crystal & symmetry & functional & shear modulus [GPa] & Young's modulus [GPa] & measured \\
\hline
antimony arsenide (SbAs) & P2_13, no. 198 & r2SCAN & 10 & 26 & - \\
Li3OF & R-3c, no. 167 & r2SCAN & 43 & 107 & - \\
Sc3Os3Ge2B & P-62m, no. 189 & r2SCAN & 119 & 294 & - \\
Mg2Ni4SnSb & P4/mmm, no. 123 & r2SCAN & 51 & 135 & - \\
Pa2AlGe5 & P4/mmm, no. 123 & r2SCAN & 63 & 158 & - \\
CuGa2 & Fm-3m, no. 225 & r2SCAN+rVV10 & 36 & 97 & - \\
Ti5O4N3 & C2/m, no. 12 & r2SCAN & 126 & 317 & - \\
ScSi3Te6 & R3, no. 146 & r2SCAN+D4 & 16 & 39 & - \\
SrHfV2MoO11 & Cc, no. 9 & r2SCAN & 32 & 79 & - \\
K2BaBeI4Br2 & Cmc2_1, no. 36 & r2SCAN & 5 & 14 & - \\
antiperovskite Mn3CuN & Pm-3m & r2SCAN & 99 & 237 & - \\
titanite-type CaSi2O5 & - & r2SCAN & 78 & 204 & - \\
Zr3NbPd2N & Fd-3m, no. 227 & PBEsol & 60 & 164 & - \\
AgHgZnInSeS3 & P1, no. 1 & r2SCAN & 19 & 51 & - \\
IrAsS & Pca2_1, no. 29 & r2SCAN+rVV10 & 125 & 307 & - \\
beryllium dibromide (BeBr2) & P4_2/nmc, no. 137 & r2SCAN+rVV10 & 15 & 38 & - \\
Hf2Co2SnBi & P-4m2, no. 115 & r2SCAN & 58 & 151 & - \\
cesium metatitanate (Cs2TiO3) & Cmce, no. 64 & r2SCAN+U & 14 & 37 & - \\
YAlTeO6 & P312, no. 149 & r2SCAN & 86 & 219 & - \\
ZnBeTe2 & I-42d, no. 122 & r2SCAN & 33 & 82 & - \\
Ca2YS3 & P-3m1, no. 164 & r2SCAN+rVV10 & 51 & 125 & - \\
LiYH4 & I4_1/a, no. 88 & r2SCAN & 21 & 55 & - \\
Ca5Al2P6 & Pbam & r2SCAN & 44 & 108 & - \\
CuIrO2 & R-3m, no. 166 & r2SCAN & 44 & 124 & - \\
Hg3ZnAs2Br2 & Pc & r2SCAN & 4 & 11 & - \\
Mg2NiAl3 & P63/mmc & PBEsol & 52 & 130 & - \\
PbBi4Sb4Se & I4, no. 79 & r2SCAN+rVV10 & 14 & 39 & - \\
alpha-Bi2O3 & P21/c & r2SCAN+rVV10 & 33 & 86 & Bi2O3 (β (tetragonal)): Young's modulus 90 GPa (490 nm film on fused quartz, (021) oriented, nanoindentation) \\
CuAlSeS & I2_12_12_1, no. 24 & r2SCAN & 35 & 90 & - \\
diindium triselenide (In2Se3) & C2, no. 5 & r2SCAN+rVV10 & 16 & 40 & - \\
ordered Cs2Te1.5S1.5 & P2_1, no. 4 & r2SCAN+rVV10 & 9 & 24 & - \\
Cs2CdGeI6 & Fm-3m, no. 225 & r2SCAN & 11 & 28 & - \\